compound, space group, theory, unscreened free-electron (Drude) plasma energy [eV], minimum Drude plasma frequency over polarization directions [eV], energy of the lowest plasmon mode [eV], percentage of solar radiation absorbed by an opaque slab [%], luminous transmittance of a 10 nm thick film [%], spectral width of the indefinite-permittivity range [eV]
LaAuAl4Si2, #166, DFT-r2SCAN, 3.78, 2.17, 14.51, 50, 21, 0.00